Calculated properties

Within r²SCAN, a-Ge24Se65Te11 (remark: a learned potential made the glass) is found to have a static dielectric constant of 9.725.
Within r2SCAN+rVV10, a-Ge33Se6Te61 (remark: a learned potential made the glass) is found to have a density of 5.30 g/cm³.